DD-r2SCAN run on m-ZrO₂, Pt_Zr, net spin 1 μB at charge -3 and 0 μB at charge -4, in a metastable form at charge -4 (remark: one charge is never the lowest (negative U); it has rearranged away from the named sites; a lower electronic state was found; the host also self-traps holes; such values missed their lab check) finished: emission FWHM at 0 K for hole capture in charge state -4 = 0.48 eV
r2SCAN + T-matrix and Boltzmann transport run on diamond (C), Zn_C, neutral, 2 unpaired electrons, 1e20 defects/cm³ (remark: this method missed its lab check; leaves out scattering by the defect's spin or reorientation; rough, as its spin state depends on the k-points) finished: k_L (T = 200 K) = 339 W/m·K, k_L (T = 400 K) = 332 W/m·K, k_L (T = 600 K) = 330 W/m·K
rev-vdW-DF2 run on bare Al(111), ordered monolayer of the amine C4H11N (R-NH2 → RNH2*, R = butyl), 3.63 molecules per nm², 1 per cell (remark: not checked against measurements) finished: substrate work function before coating = 4.25 eV
HSE06-D3(BJ)//r2SCAN+rVV10 with a CCSD(T) cluster correction run on α-quartz SiO₂(10-10) with 7.6 vicinal silanols per 100 Å², etch step (*O)3SiF + HF(g) + NH3(g) → (*O)2SiF2 + *OH + NH3(g) (HF breaking the Si-O back bond, with NH3 as the proton's relay), 1.31 nm² cell (remark: not checked against measurements; a better way to the gas may need less; the reference surface relaxed to a lower form) finished: desorption energy E_des of the volatile product = 0.30 eV